Computed values

r²SCAN predicts that trigonal Cr3WMo2C6 (chromium tungsten molybdenum carbide) (space group P3m1) has an enthalpy of formation of -0.03 eV atom⁻¹.
rVV10 predicts that a free-standing 2D crystal of trigonal NbSn2S6 (niobium tin sulfide) (space group P-31m) (1 layer thick) has an enthalpy of formation of -0.58 eV atom⁻¹.
vdW-DF2 gives tetragonal Ti2Pt2AlSb (titanium platinum aluminum antimonide) (space group I-42d) (remark: doubtful: it includes the strain energy of another functional's geometry) an enthalpy of formation of -0.71 eV atom⁻¹.
r2SCAN+SOC predicts that SnGe4C (space group I-4m2) (remark: doubtful: it includes the strain energy of another functional's geometry) has an enthalpy of formation of 0.51 eV atom⁻¹.
SCAN+rVV10 gives PdSnS (space group P213) (remark: doubtful: it includes the strain energy of another functional's geometry) an enthalpy of formation of -0.61 eV atom⁻¹.
PET-MAD-S 1.6 (machine-learned potential) gives tetragonal intermetallic Sr4Zn (space group I4/m) an enthalpy of formation of -0.04 eV atom⁻¹.
GGA-PBEsol predicts that Sc4Ru2PdGa (space group R-3m) has an enthalpy of formation of -0.68 eV atom⁻¹.
rVV10 gives orthorhombic CrCuMn2O4F4 (space group Immm) (remark: doubtful: the cell isn't fully relaxed) an enthalpy of formation of -1.95 eV atom⁻¹.
PBEsol+D3(BJ) gives Al2InGaN4 (space group Cm) (remark: doubtful: it includes the strain energy of another functional's geometry) an enthalpy of formation of -1.09 eV atom⁻¹.
HSE predicts that ZnInAsSe (space group R3m) has an enthalpy of formation of -0.57 eV atom⁻¹.
vdW-DF2 gives a free-standing 2D crystal of monoclinic AsSe2 (space group C2/m) (1 layer thick) (remark: doubtful: it includes the strain energy of another functional's geometry) an enthalpy of formation of 0.14 eV atom⁻¹.
OFR2 predicts that Sr4CaCdAl14 (space group I-42m) (remark: doubtful: it includes the strain energy of another functional's geometry) has an enthalpy of formation of -0.23 eV atom⁻¹.
r²SCAN predicts that monoclinic intermetallic La4Ir4ZnPd3 (space group P2/m) has an enthalpy of formation of -0.74 eV atom⁻¹.
MACE-MPA-0 (machine-learned potential) gives Co6BPb2 (space group Fm-3m) an enthalpy of formation of 0.25 eV atom⁻¹.
vdW-DF3-opt1 predicts that rhombohedral Y4C2Te (space group R-3m) (remark: doubtful: it includes the strain energy of another functional's geometry) has an enthalpy of formation of -0.69 eV atom⁻¹.
PET-OMAD-S (machine-learned potential) gives Heusler ScCu2Ga (space group Fm-3m) an enthalpy of formation of -0.41 eV atom⁻¹.
HSE gives cubic intermetallic Hf2CuGa (space group Fm-3m) an enthalpy of formation of -0.29 eV atom⁻¹.
HSE gives orthorhombic intermetallic Ti2PtAl3 (space group Cmmm) (remark: doubtful: it includes the strain energy of another functional's geometry) an enthalpy of formation of -0.76 eV atom⁻¹.
DFT-LDA gives rhombohedral Ta2BSe2 (space group R-3m) (remark: doubtful: it includes the strain energy of another functional's geometry) an enthalpy of formation of -0.81 eV atom⁻¹.
optB88-vdW predicts that Ba9Ga4 (space group I4/m) (remark: doubtful: it includes the strain energy of another functional's geometry) has an enthalpy of formation of -0.32 eV atom⁻¹.
PET-OMat-S (machine-learned potential) predicts that TiVWFe9 (space group R3m) has an enthalpy of formation of -0.02 eV atom⁻¹.
PET-OMat-S (machine-learned potential) predicts that cubic AuBiTe (gold bismuth telluride) (space group P213) has an enthalpy of formation of -0.08 eV atom⁻¹.
r²SCAN gives triclinic Cu2SnSiF12 (space group P-1) an enthalpy of formation of -2.57 eV atom⁻¹.
r2SCAN-L predicts that rhombohedral SnGe4S2Se3 (space group R3m) (remark: doubtful: it includes the strain energy of another functional's geometry) has an enthalpy of formation of -0.22 eV atom⁻¹.
GGA-PBEsol gives BaSrLa2Co4O10 (space group I4/mmm) (remark: doubtful) an enthalpy of formation of -2.07 eV atom⁻¹.
HSE gives BaSr2Te2S (space group C2/c) an enthalpy of formation of -2.05 eV atom⁻¹.
r²SCAN predicts that orthorhombic intermetallic TiNb5Co3Ni3 (space group Imm2) has an enthalpy of formation of -0.12 eV atom⁻¹.
GGA-PBEsol gives monoclinic Ta4Nb2C5 (tantalum niobium carbide) (space group C2/m) an enthalpy of formation of -0.71 eV atom⁻¹.
HSE predicts that rhombohedral Rb3Na2AuSb2 (rubidium sodium gold antimonide) (space group R-3m) (remark: doubtful: it includes the strain energy of another functional's geometry) has an enthalpy of formation of -0.51 eV atom⁻¹.
r²SCAN gives L12 YbIn3 an enthalpy of formation of -0.48 eV atom⁻¹.
r²SCAN gives orthorhombic intermetallic LaYNiCu (space group Amm2) an enthalpy of formation of -0.26 eV atom⁻¹.
BLYP predicts that orthorhombic TaCoGe (tantalum cobalt germanide) (space group Pnma) (remark: doubtful: it includes the strain energy of another functional's geometry) has an enthalpy of formation of -0.15 eV atom⁻¹.